According to r2SCAN, LaY2Ni (Pnma, #62) has a product of resistivity and electron mean free path along the least favourable axis of 58.1 ×10⁻¹⁶ Ω m² and a transport spin polarisation of -3 %.

At the r2SCAN level, Mg2Pt9Bi (P4/mmm) shows a product of resistivity and electron mean free path along the least favourable axis of 27.5 ×10⁻¹⁶ Ω m².